DFT results

With r2SCAN+rVV10, we obtain for a surface Ir atom (bonded to 9 Ir, and to O of the adsorbate; 1.2 Å below the adsorbate-free surface's top heavy atom) beside intact adsorbed EtOH on Ir(111)-(2×2)-O (θ = 1/4, fcc sites) (areal coverage of 0.98 per square nanometer) a length of the shortest iridium–iridium bond of 2.71 Å, a longest Ir–Ir bond of 2.73 Å and a d(Ir–O_ads) of 2.21 Å.